{"compound": "Co1 Eu1 O1 Se1", "space_group": "P6_3mc", "method": "r²SCAN+U", "average europium spin moment with its induced spin polarisation included [μB]": 6.88, "average cobalt spin moment with its induced spin polarisation included [μB]": 2.89}
{"compound": "Ca2 Fe1 Nb2 O8", "space_group": "C2/c", "method": "r²SCAN+U", "average iron spin moment with its induced spin polarisation included [μB]": 4}
{"compound": "Pt1 Se4 V1", "space_group": "Cm", "method": "r²SCAN+rVV10", "average vanadium spin moment with its induced spin polarisation included [μB]": 1}
{"compound": "Ba4 Ir1 O8 Ti1", "space_group": "Cmmm", "method": "r2SCAN", "average iridium spin moment with its induced spin polarisation included [μB]": 1}
{"compound": "Cl4 Co1 Li2", "space_group": "P2/m", "method": "r²SCAN+U", "average cobalt spin moment with its induced spin polarisation included [μB]": 3}
{"compound": "La2ZnRhO6", "space_group": "R-3", "method": "r2SCAN", "average rhodium spin moment with its induced spin polarisation included [μB]": 1}
{"compound": "TlCrS2", "space_group": "R3m", "method": "r2SCAN", "average chromium spin moment with its induced spin polarisation included [μB]": 3}
{"compound": "Sb1 Sc2 Y1", "space_group": "Cmcm", "method": "r2SCAN", "average scandium spin moment with its induced spin polarisation included [μB]": 0.84}
{"compound": "double perovskite NaLa2IrO6", "method": "r2SCAN", "average iridium spin moment with its induced spin polarisation included [μB]": 2}
{"compound": "Cu1 O7 P2 Zn1", "space_group": "P-1", "method": "r²SCAN+U", "average copper spin moment with its induced spin polarisation included [μB]": 1}
{"compound": "Sr2NiTeO6", "space_group": "P21/c", "method": "r²SCAN+U", "average nickel spin moment with its induced spin polarisation included [μB]": 2}
{"compound": "BaNiF4", "space_group": "Cmc21", "method": "r²SCAN+U", "average nickel spin moment with its induced spin polarisation included [μB]": 2}